Cu<sub>8</sub>In<sub>5</sub>Ni (Amm2) / WC / N(E) within ~0.4 eV of E<sub>F</sub>: 0.295 states/eV per atom
N<sub>2</sub>Ni<sub>3</sub>Y<sub>3</sub>Zn<sub>2</sub> (R-3m) / DFT (PBEsol) / N(E) within ~0.4 eV of E<sub>F</sub>: 0.493 states/eV per atom